Computed values

compound, space group, system, theory, remark, result
Sr2ScRuO6, R-3, "neutral O interstitial, 30-atom cell", PBEsol, "not the ground state; doubtful: the moment doesn't fit the electron count, so bands are partly filled on this k-mesh", DOS near EF (about ±0.4 eV) 0.247 states/eV per atom; spin polarization around the Fermi energy 32.21 %; total spin magnetic moment of the cell 8.637 μB; largest on-site spin moment 1.524 μB
ordered Hf₀.₆Ti₀.₄N, I4/mmm, "neutral interstitial hydrogen (Hᵢ), periodic cell with 50 atoms", r2SCAN, -, DOS near EF (about ±0.4 eV) 0.382 states/eV per atom
NbMoSe₂Te₂, P-6m2, -, LDA, -, DOS near EF (about ±0.4 eV) 0.616 states/eV per atom
K₂MgCoH₆, P-3, "neutral hydrogen interstitial (Hᵢ), periodic cell with 30 atoms", optPBE-vdW, -, DOS near EF (about ±0.4 eV) 0.212 states/eV per atom
ScPt₃Ga₃, R-3, "neutral scandium vacancy (VSc), periodic cell with 28 atoms", r2SCAN, -, DOS near EF (about ±0.4 eV) 0.264 states/eV per atom
TaIrCo, P6₃/mmc, "niobium atom occupying a tantalum lattice site (NbTa), doped with 25% niobium", HSE06, -, DOS near EF (about ±0.4 eV) 0.510 states/eV per atom
HfPdSn, P6₃mc, -, rMS-RPBEl, -, DOS near EF (about ±0.4 eV) 0.238 states/eV per atom
Ir₂CuO₆, P4₂/mnm, -, vdW-DF3-opt1, -, DOS near EF (about ±0.4 eV) 0.676 states/eV per atom
WMo₈, I4/mmm, "neutral tungsten-on-molybdenum antisite defect (WMo) (next to 6 Mo and 2 W), periodic cell with 27 atoms", r2SCAN, -, DOS near EF (about ±0.4 eV) 0.575 states/eV per atom
Y3Pb2Si2, P-1, -, PBEsol, -, DOS near EF (about ±0.4 eV) 0.484 states/eV per atom
cubic Laves phase GdNi₂, -, "lanthanum atom occupying a gadolinium lattice site (LaGd), site fraction 1/8", PBEsol, -, DOS near EF (about ±0.4 eV) 0.682 states/eV per atom; spin polarization around the Fermi energy -4.52 %; total spin magnetic moment of the cell 49.56 μB; largest on-site spin moment 6.990 μB
TaIr₃Al₂, P4/mmm, "neutral iridium vacancy (VIr) (13-fold site), periodic cell with 24 atoms", LDA, -, DOS near EF (about ±0.4 eV) 0.348 states/eV per atom